DFT results

Formula; Symmetry; Method; Elastic constant C33 [GPa]; Elastic constant C44 [GPa]; Poisson's ratio (Hill average); Longitudinal speed of sound in a polycrystal [km/s]; Transverse speed of sound in a polycrystal [km/s]; Elastic Debye temperature [K]
tetragonal Mo1 Pt4 Rh4; I4/mmm; PBEsol; 435.6; 182.1; 0.286; 5.449; 2.981; 407.9
shandite-type Rh₃In₂S₂; -; r2SCAN; 170.0; 46.81; 0.286; 4.804; 2.631; 334.4